Calculations on the aqueous equilibrium [Hg(C2H3N3)(H2O)5]²⁺ ⇌ [Hg(C2H3N3)(OH)(H2O)]⁺ + 3 H2O + H⁺ (ligand, in any protonation state: 1,2,4-triazole) with r2SCAN-D4/SMD//B3LYP-D4 with no outer waters and a literature proton hydration energy (remark: the same calculation in ωB97M-V/SMD missed its lab check; the method's mean absolute error on like measurements is 4.0 log units) yield a pK_a at 25 °C of -5.0. With r2SCAN molecular dynamics, we obtain for the recoil ejection of Zn(SH) from the surface of zinc-blende ZnS(110), with one H2S for each top Zn, a third of them split into SH and H (one run with Zn(SH) recoiling as a unit at an initial 10.83 eV along the outward normal, bound to the surface by 3 Zn–S bonds, its Zn starting 2.71 Å below the uppermost atom, 1.22 nm² supercell at 0 K) a normal kinetic energy of Zn(SH) at 275.52 fs of 0.49 eV. With HSE06//r2SCAN+rVV10, we obtain for the removal of one surface atom as SiI(g) on silicon (111) surface, initially bare with a (2×2) adatom and rest-atom structure, with 5.2 × 10¹⁴ I atoms/cm² adsorbed (lateral cell area of 1.53 nm²) (remark: not checked against measurements; a rebuilt layer, which a real surface needn't reach; an upper bound) a minimum removal energy over the sites sampled, any ligands coming from the surface of 3.53 eV. Calculations on a shorted capacitor of tetragonal (P4mm) PbTiO3 (001) on SrO-ended SrRuO3(001) and under Ir(001) (17 cation planes thick, ending in TiO2, cubic perovskite SrRuO3 and fcc Ir strained to fit the film, abrupt single-domain model, polarized away from the top interface, planes counted from the interface that the polarization points away from) with r2SCAN+rVV10 (remark: not checked against measurements) yield a local cation–anion polar displacement normal to the interface at cation plane 1 of 0.24 Å, a local cation–anion polar displacement normal to the interface at cation plane 2 of 0.38 Å, a local cation–anion polar displacement normal to the interface at cation plane 3 of 0.29 Å, a local cation–anion polar displacement normal to the interface at cation plane 4 of 0.39 Å, a local cation–anion polar displacement normal to the interface at cation plane 5 of 0.29 Å and a local cation–anion polar displacement normal to the interface at cation plane 6 of 0.38 Å. With DFT-HSE06, we obtain for a H–Fe defect pair ($\mathrm{H_{i}}$–$\mathrm{Fe_{Ga}}$) in gallium mononitride (lowest formation energy configuration for each q) (remark: not checked against measurements) a charge-state +1 relaxation volume, Fermi level pinned to the valence band edge of 7.3 Å3, a defect relaxation volume in charge state +1 at E$_{F}$ = E$_{CBM}$ of 13.4 Å3, a dE_f/dε_∥ ((001) biaxial strain, tension positive, charge state +1, E$_{F}$ = E$_{VBM}$) of -162 meV/% and a formation energy change per unit tensile strain under [100] uniaxial stress, q = +1, E$_{F}$ at the valence band maximum of -55 meV/%. With PBEsol + Kubo-Greenwood, we obtain for randomly placed Ta atoms on Mo sites in molybdenum (Im$\bar{3}$m) (concentration of 6.0 per 100 host sites, no thermal vibrations, isotropic average) (remark: spin-orbit coupling, which is left out, would probably raise it) a residual resistivity ρ$_{0}$ of 2.5 μΩ cm and a residual electrical resistivity normalized by defect concentration of 0.42 μΩ cm per % of sites. Calculations on a substitutional Bi impurity at the In site (BiIn) in bixbyite diindium trioxide (Ia$\bar{3}$) (charge +1, spin 1/2, on the In site with 6 O at a mean 2.19 Å, about C2 symmetry, nucleus: In with 6 O at 2.15 to 2.20 Å, 3.89 Å from the atom with the most spin, mean of 2 alike) with DD-PBE0 on HSE06 geometries yield a ¹¹⁵In nuclear quadrupole coupling constant of 154 MHz and a Voronoi spin population of the atom of 0.001 electrons. With r2SCAN on PBEsol geometries, we obtain for randomly placed Ti atoms on Al sites in copper dialuminide (I4/mcm) (concentration 18% on the aluminum sublattice, 11.9 per 100 sites overall) a density of states at the Fermi level of 0.46 states/(eV atom). Calculations on a surface Ti atom (bonded to 5 N, and to N of the adsorbate; level with the adsorbate-free surface's top heavy atom; one of 2 alike) beside the adsorbed product of the step Zr(NMe2)4 → Zr(NMe2)3* + NMe2* on clean (100) surface of TiN (at a coverage of 0.86/nm²) with r2SCAN on r2SCAN+rVV10 geometries (remark: the program warned about the relaxation's electronic state; the product may have lower forms) yield a ground-state QTAIM charge of Ti of 1.80 e, a Bader charge on core-ionised Ti, counting the hole's positive charge of 1.43 e and a spread of the Ti 2p3/2 initial-state shifts across like atoms (highest minus lowest) of 0.06 eV. With DFT-r2SCAN, we obtain for H_i in a-In-Hf-Zn-O (In:Hf:Zn = 3:1:2) (S4 (145-atom structural model)) (remark: a learned potential made the glass; not checked against measurements) a mean ΔE over all O sites (reference: most stable form found), charge +1 of 0.84 eV and a standard deviation of the energy over all O sites, charge +1 of 0.37 eV. Calculations on a Ti–Mg defect pair (TiHf–MgHf) in monoclinic hafnium(IV) oxide (P2$_{1}$/c) (μ$_{tot}$(q = 0) = 0 μB, μ$_{tot}$(q = -1) = 1 μB, q = 0 in a metastable atomic configuration) with HISS (remark: may be a broken-symmetry spin state; one charge is never the lowest (negative U); from an extrapolated curve; such values missed their lab check) yield a ΔE$_{rel}$ at q = 0, initial geometry q = -1 of 1.43 eV and a Huang–Rhys S of the final charge state 0 after a vertical transition at the geometry of charge state -1 of 48. With r2SCAN+rVV10, we obtain for a wurtzite Al$_{0.75}$Y$_{0.25}$N(0001) film sandwiched between two W(110) electrodes under short-circuit boundary conditions (N = 8 cation planes, ordered supercell with zigzag chains of the less abundant cation, bcc W adapted to the film's in-plane lattice, single domain) (remark: not checked against measurements; the electrode is strained by up to 5.4%; an interface reacted) a P$_{⊥}$(mid-film)/P$_{⊥}$(bulk) of 103 %. With ωB97X-D3(BJ), we obtain for the product complex for the gas-phase protonolysis reaction ScHBr$_{2}$ + H$_{2}$ → ScH$_{2}$Br + HBr (calculated as a singlet) a ΔS with respect to the free reactants at 298 K and 1 bar of -93.6 J/(mol K) and a Hirshfeld partial charge summed over the first reactant's atoms of 0.10 e. Calculations on aqueous Ta-O scission with H$_{3}$PO$_{4}$ as the etching species (TaO(OH)$_{2}$-OTaO(OH)$_{2}$ cluster for Ta$_{2}$O$_{5}$) (2 extra explicit H2O, [etchant] = 1 M, incoming ligand coordinates to the metal first) with r2SCAN-D4/SMD//B3LYP-D4 (remark: this method missed its lab check; includes the metal's uptake of water; the metal may hold too few waters; forms with a further bridge, which can be much lower, were left out) yield a complexation free energy at 25 °C (reactant complex minus separated reactants) of -62.6 kJ mol⁻¹, an activation free energy from the separated reactants to the first transition state (Ta–O bond formation) at 25 °C of -58.9 kJ mol⁻¹, a free energy of intermediate 1 (bond not yet cleaved, new ligand other than water bound to the metal) at 25 °C with respect to the separated reactants of -96.7 kJ mol⁻¹, a Gibbs free energy of TS2 (Ta–O bond formation) relative to the separated reactants at 25 °C of -97.0 kJ mol⁻¹, a G$_{rel}$ of intermediate 2 after coordination of a new non-water ligand to the metal and before bond cleavage (25 °C, reference: separated reactants) of -120.2 kJ mol⁻¹ and a ΔG(TS3, Ta–O cleavage) vs. separated reactants at 25 °C of -48.9 kJ mol⁻¹. Calculations on the transition state of the gas-phase ligand exchange Ti(CH3)2Cp2 + AlCl3 → Ti(CH3)2CpCl + AlCpCl2 (step 1 of the 2-step singlet mechanism) with ωB97X-D3(BJ) yield a Ti–C distance (bond broken in the reaction) of 2.32 Å, a Ti-C Mayer bond order (bond broken by the reaction) of 0.89, an Al–Cl distance (bond broken in the reaction) of 2.12 Å, an Al-Cl Mayer bond order (bond broken by the reaction) of 1.05, a distance between the Ti and Cl atoms that become bonded in the reaction of 3.83 Å and a Mayer bond order for the titanium–chlorine bond established in the course of the reaction of 0.07. Calculations on a Sc–Sc defect pair (ScZr–ScZr) in baddeleyite (zirconium(IV) oxide) (charge -1, spin 1/2, about C1 symmetry, nucleus: Sc with 7 O at 2.06 to 2.27 Å, part of the defect, 2.15 Å from the atom with the most spin) with DFT-HSE06 (remark: transition-metal guests' couplings missed their lab check; this charge is never the stable one) yield a scandium-45 isotropic hyperfine constant of -14.0 MHz and an axial anisotropic part b of the scandium-45 hyperfine tensor (A∥ = a + 2b) of 0.36 MHz. With DFT-r2SCAN, we obtain for a Ge vacancy near the SiO$_{2}$/strained Si$_{0.5}$Ge$_{0.5}$(001) interface (in-plane lattice parameter of Si) (6.4 Å into the Si$_{0.5}$Ge$_{0.5}$ from interface 1, site bonded to 2 Ge + 2 Si, E$_{F}$ at the Si$_{0.5}$Ge$_{0.5}$ VBM, vs. Ge) (remark: one site in one model; a nearby site is lower; a lower state of another sort isn't counted; not checked against measurements) a formation energy for a defect charge of +1 of 3.73 eV, a formation energy for a defect charge of 0 of 3.28 eV, a formation energy for a defect charge of -1 of 3.25 eV and a formation energy for a defect charge of -2 of 3.57 eV. With DFT-PBEsol, we obtain for the band of the rock of CH3 bonded to N (the 3rd highest in wavenumber of 3 such; 2 modes per cell) at the reacting site before the step O-H* + O-SiMe2(NMe2)* → (O)2SiMe2* + HNMe2 (earlier: SiMe2(NMe2)2 binds at O-H and loses NMe2 as HNMe2) on hydroxylated α-Al$_{2}$O$_{3}$(0001) surface with 15.3 bridging OH groups per nm² (lateral cell size 1.4 nm²) (remark: not checked against measurements; rough, from few k-points) an I$_{IR}$ per cell (in-plane, x + y) of 17 km/mol. Calculations on the Rh(111)/Pca2_1-Hf$_{0.5}$Zr$_{0.5}$O$_{2}$(111)/Rh(111) junction in short circuit (6 cation planes thick, ordered alloy, fcc Rh strained to fit the film, abrupt single-domain model, polarization counted from cubic fluorite, with 1/2 O removed and 1/2 N added for each outermost cation at its top interface, polarized away from the top interface) with PBEsol on r2SCAN+rVV10 geometries (remark: the same calculation in HSE06 missed its lab check) yield an n-type SBH (polarization away from the interface) of 1.61 eV, an electron injection barrier at the electrode to which the polarization points of 1.90 eV, a hole injection barrier at the electrode from which the polarization points away of 2.41 eV and a depth of the valence-band maximum below the electrode Fermi level (P toward the interface) of 2.13 eV. With r2SCAN on r2SCAN+rVV10 geometries, we obtain for a surface O atom (bonded to O and 4 La; 2.2 Å below the adsorbate-free surface's top heavy atom) beside reacted F2 (split into 2 × F (on La)) on hexagonal La$_{2}$O$_{3}$ with a bare (0001) surface (at a coverage of 0.83/nm²) (remark: other products may be lower) a ground-state QTAIM charge of O of -0.77 e. Calculations on the reaction Si2H6(g) → SiH3* + SiH3* (dissociative adsorption; SiH3 goes to the Ga atom and SiH3 to the As atom) at a threefold atom at the trench's edge and the dimer atom that it bears (bare Ga and bare As) on clean GaAs(001) with the β2(2×4) reconstruction (2.55 nm² slab cell) with RPBE//r2SCAN+rVV10 (remark: r2SCAN+rVV10 missed its lab check on barriers) yield an activation energy from the adsorbed state of 1.31 eV, an apparent barrier referenced to separated reactants of 1.57 eV, a reverse barrier of 1.86 eV and a maximum uphill energy along the reaction pathway, from any state to any later one of 1.57 eV. Calculations on cleavage on the (11-20) plane of silicon(IV) oxide (P3$_{1}$21) (α-quartz-type, non-planar cleavage with the two halves interpenetrating by 1.05 Å, each oxygen-terminated) with DFT-r2SCAN yield a rigid decohesion energy at an opening of 1.05 Å of 4.681 J/m², a rigid decohesion energy at an opening of 1.4 Å of 5.934 J/m², a rigid decohesion energy at an opening of 1.9 Å of 6.964 J/m², a rigid decohesion energy at an opening of 2.6 Å of 7.400 J/m² and a rigid decohesion energy at an opening of 3.6 Å of 7.523 J/m². Calculations on S on P's site next to S on P's site in zinc-blende GaP (F-43m) (charge +1, spin 1/2, about C2v symmetry, nucleus: P with 4 Ga at 2.35 to 2.39 Å, 2.39 Å from the atom with the most spin, mean of 2 alike) with r2SCAN on HSE06 geometries (remark: this charge is never the stable one) yield a Voronoi spin population of the atom of 0.065 electrons. With PBEsol on rescaled r2SCAN geometries, we obtain for P trapped at a vacancy of Co in cobalt disilicide (Fm$\bar{3}$m) (relative to the defect-free crystal, P adjacent to 8 Si, PH$_{3}$ as P source and H$_{2}$ as by-product, pure Co as reservoir for the removed Co) (remark: not checked against measurements) an E$_{sol}$ (no ZPE) of 1.51 eV and an E$_{sol}$ incl. r2SCAN ZPE of 1.32 eV. With DFT-r2SCAN, we obtain for nickel monoaluminide (Pm$\bar{3}$m) ((001)[100] shear loading, all other σ$_{ij}$ = 0) a deformation energy (1.4% strain in shear) of 0.9 meV/atom, a deformation energy (3.5% strain in shear) of 5.9 meV/atom, a deformation energy (7% strain in shear) of 23.8 meV/atom, a deformation energy (10.5% strain in shear) of 53.3 meV/atom, a deformation energy (14% strain in shear) of 93.1 meV/atom and a deformation energy (17.5% strain in shear) of 141.5 meV/atom. With DFT-HSE06, we obtain for a substitutional Ce impurity at the Sr site (CeSr) in Aurivillius-phase strontium bismuth tantalum oxide (Cmc2$_{1}$) (remark: not checked against measurements) a no-phonon line energy for electron trapping by the defect in charge state +2 of 2.14 eV, an E$_{rel}$ (e⁻ capture at q = +2) of 1.13 eV, a ⟨ħω⟩ (e⁻ capture, initial q = +2) of 65 meV, a Huang–Rhys factor (lower bound) for electron capture in the +2 charge state of 17.4, a classical barrier for nonradiative electron capture in the +2 charge state of 0.23 eV and a peak emission energy E$_{em}$ for electron capture at charge +2 (if radiative) of 1.01 eV. With DFT-HSE06, we obtain for a single Ti adatom on a free-standing MoS$_{2}$ (2H) monolayer at 2% biaxial compression (remark: the same atoms are lower as another defect; such sites, shapes and spins missed their lab check) a total spin magnetisation (q = +2) of 2 μB, a nearest-neighbour Ti–S distance in charge state +2 of 2.42 Å, a vertical height of Ti above the outermost atomic layer of the monolayer, charge state +2 of 1.58 Å, a Bader partial charge on the Ti atom, cell charge +2 of 1.44 e, a total spin magnetisation (q = +1) of 3 μB and a nearest-neighbour Ti–S distance in charge state +1 of 2.40 Å. With HISS, we obtain for O_i defect in amorphous In-Ga oxide, cation ratio In:Ga = 1:5 (at a site where it rests at charge 0 as a peroxide ion, with O bonded to Ga at 1.87 Å, Ga at 2.12 Å, and O bonded to Ga at 1.89 Å, Fermi level at the conduction band minimum, against ½O2) (remark: a learned potential made the glass; not checked against measurements, and a related check on crystals missed; a single hole may be bound too weakly; one site in one model; includes a lasting rearrangement of the glass) an energy of formation for charge state -1 of -0.48 eV. Calculations on a bilayer of GaSe-type GaInSe2 (Se-Ga-In-Se from the bottom) on SnSe2 midway between AbC AbbA and AbC BccB stacking (anion positions in capital letters, lowest plane first, strained to remove the lattice mismatch) with optB86b-vdW (remark: not checked against measurements; sensitive to the choice of valence shells) yield an energy relative to AbC AbbA stacking of 24.34 meV per unit cell and an interlayer gap Δz between the interfacial atomic planes of 3.194 Å. With rev-vdW-DF2 on r2SCAN+rVV10 geometries, we obtain for a single Si atom interacting with a perfect free-standing graphene monolayer (translocation transition state) (remark: bonds of the sheet break open) a max. antiparallel local moment (PAW sphere, absolute value) of 0.09 μB and a largest local magnetic moment (magnitude, within the PAW sphere) of 0.18 μB. With r2SCAN-D4/SMD//B3LYP-D4, we obtain for the aqueous cleavage of the Si-N bond of Si(SiH3)3-NHSiH3 (a cluster model of silicon-rich nitride) by acid hydrolysis with H3O⁺ (associative pathway, 3 additional explicit waters, etchant concentration 1 mol/L) (remark: this method missed its lab check; rough, as its top isn't a saddle; ωB97M-V's Si-N barriers are far below those from measured etch rates) a Gibbs free energy barrier at 25 °C (largest rise from the reactants or any preceding minimum) of 51.5 kJ mol⁻¹ and a log10 of the per-bond transition state theory rate in s⁻¹ at 25 °C in 1 M etchant of 3.8. With r2SCAN+rVV10, we obtain for a C atom (bonded to 3 H and N; one of 6 alike) of intact adsorbed SiH(NMe2)3 on Co(0001) (clean surface) (at a coverage of 1.19/nm²) (remark: at best metastable, as a reacted form is lower) a shortest C–H bond length of 1.09 Å, a longest C–H bond of 1.10 Å, a bond distance R(C–N) of 1.45 Å and a z coordinate relative to the highest non-hydrogen atom of the slab without adsorbate of 3.9 Å.